Task: estimate the r2SCAN+rVV10 result for CsRb2Sb2Cl9 (#164).
Answer: relative area of the {0001} form in the equilibrium morphology 26.8 %

Task: estimate the r²SCAN result for Na5Np3O12 (#189).
Answer: relative area of the {0001} form in the equilibrium morphology 0.0 %

Q: What does r²SCAN give for PbSb2O6-type CaSb2O6 (P-31m)?
A: The relative area of the {0001} form in the equilibrium morphology is 12.7 %.

Task: estimate the r²SCAN result for Ti6CO2 (#162).
Answer: relative area of the {0001} form in the equilibrium morphology 12.5 %

Task: estimate the r²SCAN result for Y5Pb3 (#193).
Answer: relative area of the {0001} form in the equilibrium morphology 2.6 %

Task: estimate the r²SCAN result for β-Nb2N (P-31m).
Answer: relative area of the {0001} form in the equilibrium morphology 5.6 %

Q: What does r²SCAN give for Zr3InC2 (P63/mmc)?
A: The relative area of the {0001} form in the equilibrium morphology is 26.6 %.

Task: estimate the r²SCAN result for TlSc3N2 (#194).
Answer: relative area of the {0001} form in the equilibrium morphology 14 %

Task: estimate the r²SCAN result for Ba6AgP2 (#162).
Answer: relative area of the {0001} form in the equilibrium morphology 8 %

Task: estimate the r2SCAN+rVV10 result for BaIr2In9 (P6/mmm).
Answer: relative area of the {0001} form in the equilibrium morphology 1.8 %

Q: What does r²SCAN give for UV2O6 (#162)?
A: The relative area of the {0001} form in the equilibrium morphology is 0.0 %.

Q: What does r²SCAN give for Sc3SiN2 (P63/mmc)?
A: The relative area of the {0001} form in the equilibrium morphology is 0.0 %.

Task: estimate the r²SCAN result for SrPt3Ag2 (#191).
Answer: relative area of the {0001} form in the equilibrium morphology 7.8 %

Q: What does r2SCAN+rVV10 give for caesium antimony bromide (#164)?
A: The relative area of the {0001} form in the equilibrium morphology is 30.3 %.

Task: estimate the r²SCAN result for CaPt3Cu2 (#191).
Answer: relative area of the {0001} form in the equilibrium morphology 2.5 %

Task: estimate the r2SCAN+rVV10 result for Ca4Mg3Al5 (#194).
Answer: relative area of the {0001} form in the equilibrium morphology 11.7 %